Simulation summary

a mean-field microkinetic model on rev-vdW-DF2 (worse than guessing on published processes) gives thermal ALD of Mo on Mo(110) using Mo(N(CH₃)₂)4 and (CH₃)₃CNH₂ (doses: 10 Pa for 2 s then 100 Pa for 10 s, with 5 s purges) (remark: this model missed its lab check; the model has no sink for the precursor's carbon, so any that stays limits growth; saturation is unsure, as dense layers rebuild the surface; no growth of Mo, with solid C favoured; that may be false, as this functional puts deposition too far uphill) a net growth per cycle (GPC) of Mo at 100 °C of 0.00 atoms/nm², a net growth per cycle (GPC) of Mo at 300 °C of 0.00 atoms/nm² and a net growth per cycle (GPC) of Mo at 400 °C of 0.00 atoms/nm².

a mean-field microkinetic model on optB88-vdW//rev-vdW-DF2 (worse than guessing on published processes) gives thermally activated atomic layer deposition of Mo₃Si on the Si termination of Mo₃Si(110) by successive exposures to Mo[N(CH₃)₂]4, Si₂Cl₆ and then H₂ (doses: 10 Pa for 2 s then 100 Pa for 10 s then 100 Pa for 10 s, with 5 s purges) (remark: this model missed its lab check; growth from the precursor alone may be false; the model has no sink for the precursor's carbon, so any that stays limits growth; saturation is unsure, as dense layers rebuild the surface; unlimited, CVD-like growth from an endless supply of gas, off the film's composition, with solid C favoured; the precursor alone deposits more if its residues can form a compound) a net growth per cycle (GPC) of Mo at 200 °C of 82 atoms/nm² and a net growth per cycle (GPC) of Si at 200 °C of 2.0 atoms/nm².